Computed values

Crystal & Space group & System & Method & Magnetic moment [μB/atom] \\
\hline
Pt3PdFe3 & R3 & on the lattice of Co3PdFe3 & PBEsol & 1.21 \\